Simulation summary

| compound | space group | case | method | result |
|---|---|---|---|---|
| Be6BCl3F12 | R3m | - | an optimally tuned hybrid | calculated band gap 10.18 eV |
| YInWO6 | P2/c | - | r²SCAN | mean atomic volume 12.2 Å³/atom |
| SrY11Zn2S10 | C2/m | - | r²SCAN | magnetization M 0.00 μB per atom |
| ZnB2O4 | R-3 | - | HSE06 | magnetization M 0.00 μB per atom |
| AsP3S6 | Pc | element: H | the filling of voids (r2SCAN+rVV10) | hydrogen atoms accommodated per host formula unit 1 |
| BiW4(N2)(N3)23 | P1 | - | HSE06+D3 | E_f 0.67 eV atom⁻¹ |
| Li6TeS2 | I4/mmm | - | HSE06 | mean atomic volume 17.5 Å³/atom |
| Ba4GeSe2 | I-42d | - | r²SCAN | magnetization M 0.00 μB per atom |